First-principles data

According to r²SCAN+rVV10, Cd1 Cl5 K2 Rb1 (#71) has a mean Bader charge (Rb) of 0.89 e, a mean Bader charge (K) of 0.86 e, a mean Bader charge (Cd) of 1.21 e and a mean Bader charge (Cl) of -0.77 e. At the r2SCAN level, ReAlSi (P4/nmm) shows a mean Bader charge (Re) of -2.06 e, a mean Bader charge (Al) of 1.69 e and a mean Bader charge (Si) of 0.36 e. At the r2SCAN level, ScMgZr$_2$ (P4mm) shows a mean Bader charge (Sc) of 0.95 e, a mean Bader charge (Mg) of 0.38 e and a mean Bader charge (Zr) of -0.66 e. According to r²SCAN+U, ZnNiMoO(PO4)2 (Pnma) has a mean Bader charge (Zn) of 1.46 e, a mean Bader charge (Ni) of 1.39 e, a mean Bader charge (Mo) of 2.42 e, a mean Bader charge (P) of 3.89 e and a mean Bader charge (O) of -1.45 e. At the r²SCAN+rVV10 level, C13H9NO6 (P-1) shows a mean Bader charge (C) of 0.29 e, a mean Bader charge (H) of 0.17 e, a mean Bader charge (O) of -0.96 e and a mean Bader charge (N) of 0.36 e. At the r²SCAN+U level, KFe(NO3)(PO4) (P-1) shows a mean Bader charge (K) of 0.91 e, a mean Bader charge (Fe) of 2.01 e, a mean Bader charge (P) of 3.88 e, a mean Bader charge (N) of 0.88 e and a mean Bader charge (O) of -1.10 e. According to r2SCAN, RbBaF$_6$ (Pm$\bar{3}$) has a mean Bader charge (Rb) of 0.93 e, a mean Bader charge (Ba) of 1.75 e and a mean Bader charge (F) of -0.45 e. At the r2SCAN level, ScZrPd$_4$Ga$_2$ (P$\bar{6}$m2) shows a mean Bader charge (Sc) of 1.68 e, a mean Bader charge (Zr) of 1.78 e, a mean Bader charge (Pd) of -1.01 e and a mean Bader charge (Ga) of 0.29 e.